orthorhombic NbV₂Ge₆ (C222, orthorhombic), -2.25% biaxial strain in the (010) plane, other dimensions held / r²SCAN / average DOS within approximately ±0.2 eV of the Fermi level: 0.489 states/eV per atom / strain energy Es: 21.12 meV per atom / mean in-plane stress (negative in compression): -10.23 GPa
Ti7FeN2 (Fm-3m) / rMS-RPBEl (remark: not the ground state) / average DOS within approximately ±0.2 eV of the Fermi level: 0.789 states/eV per atom / DOS spin polarization near EF: 9.31 % / maximum local spin moment: 2.565 μ_B
tetragonal Ti₅FeZn₄ (P4/mmm, tetragonal) / r²SCAN (remark: doubtful) / average DOS within approximately ±0.2 eV of the Fermi level: 0.568 states/eV per atom / DOS spin polarization near EF: 4.15 % / maximum local spin moment: 1.602 μ_B / orbital magnetic moment of the most magnetic element: 0.026 μ_B
Ti3Te (Pm-3n), +2% uniaxial strain along [001], other dimensions held / WC / average DOS within approximately ±0.2 eV of the Fermi level: 1.549 states/eV per atom
Ti (P6/mmm), +2.4% shear strain between [11-20] and [1-100] / r²SCAN / average DOS within approximately ±0.2 eV of the Fermi level: 0.847 states/eV per atom / mean Fermi speed: 2.174 10⁵ m/s / strain energy Es: 2.001 meV per atom / shear stress component: 1.545 GPa
rhombohedral Zr₂Ru₃Ni (R3̄m, rhombohedral) / r²SCAN / average DOS within approximately ±0.2 eV of the Fermi level: 1.064 states/eV per atom
Au3POSe3 (Cm) / r2SCAN+D3(BJ) / average DOS within approximately ±0.2 eV of the Fermi level: 0.079 states/eV per atom
hexagonal LaAu₃Al₂ (P6/mmm, hexagonal) / vdW-DF-cx / average DOS within approximately ±0.2 eV of the Fermi level: 0.516 states/eV per atom / modulus of rigidity (Hill average): 43.59 GPa / isotropic Young's modulus in the Voigt–Reuss–Hill (VRH) scheme: 115.6 GPa / elastic stiffness coefficient c11: 154.4 GPa / elastic stiffness coefficient c12: 76.98 GPa / elastic stiffness coefficient c13: 88.42 GPa